Computed values

r2SCAN on HSE06 geometries gives Zn on Al's site in wurtzite AlN in P63mc (charge +1, spin 1, about Cs symmetry, nucleus: Zn with 4 N at 1.92 to 2.15 Å, part of the defect, 2.12 Å from the atom with the most spin) (remark: the isotropic part lacks core polarization) an isotropic ⁶⁷Zn hyperfine coupling a of -50.9 MHz and an axial ⁶⁷Zn hyperfine coupling b (A∥ = a + 2b) of -1.67 MHz. r2SCAN on HSE06 geometries gives a rhodium atom occupying a zinc lattice site (Rh_{Zn}) in zinc monoxide (charge +1, spin 1, about C3v symmetry, nucleus: Zn with 4 O at 1.96 to 1.97 Å, 3.34 Å from the atom with the most spin, mean of 6 alike) (remark: the isotropic part lacks core polarization) an isotropic ⁶⁷Zn hyperfine coupling a of 1.32 MHz and an axial ⁶⁷Zn hyperfine coupling b (A∥ = a + 2b) of -0.52 MHz.